DFT results

K3Mo2O7I (space group P63/mmc) | PBEsol | orientationally averaged effective hole mass (harmonic average) 5.523 m_e | G_Hill 8.38 GPa | Young's modulus (Voigt–Reuss–Hill average) 22.66 GPa | stiffness matrix element C11 31.90 GPa | stiffness matrix element C12 16.88 GPa
InAgRbCsCl6 (space group F-43m) | PBE (remark: doubtful) | orientationally averaged effective hole mass (harmonic average) 0.625 m_e
ZnSnSe2 (space group Pm) | PBE (remark: doubtful) | orientationally averaged effective hole mass (harmonic average) 0.637 m_e
ZnCdMg2O4 (space group Pm), [001]–[010] shear strain: +1.12% | PBEsol (remark: doubtful) | orientationally averaged effective hole mass (harmonic average) 0.736 m_e
SnHfTe2Se2 (space group C2), +1.5% strain applied along the [100] axis | GLLB-SC (remark: doubtful) | orientationally averaged effective hole mass (harmonic average) 0.754 m_e
AlGaSc2O6 (space group Cm) | MS2 (remark: doubtful) | orientationally averaged effective hole mass (harmonic average) 1.731 m_e
BiLiCs2Br6 (space group Fm-3m) | LDA (VWN) | orientationally averaged effective hole mass (harmonic average) 1.439 m_e
ScInO3 (space group R32), [1-100]–[0001] shear strain: +1.5% | PBEsol (remark: doubtful) | orientationally averaged effective hole mass (harmonic average) 1.384 m_e